DFT results

r²SCAN predicts that RbNaNiP2 (Cmcm) has a closest P–P contact distance of 2.18 Å, a dNN(Ni–P) of 2.23 Å, a dNN(Na–Ni) of 2.90 Å and a dNN(Rb–P) of 3.43 Å.
r²SCAN predicts that IrFeMn2 (I4/mmm, No. 139) has a dNN(Fe–Ir) of 2.65 Å and a closest Mn–Mn contact distance of 2.65 Å.
r²SCAN gives InPt2Zr2Sb (I-42d, No. 122) a dNN(Pt–Sb) of 2.75 Å, a dNN(Zr–Pt) of 2.75 Å and a dNN(Pt–In) of 2.78 Å.
r²SCAN gives Al2Ba3F12 (Pnnm, No. 58) a dNN(Al–F) of 1.77 Å and a dNN(Ba–F) of 2.59 Å.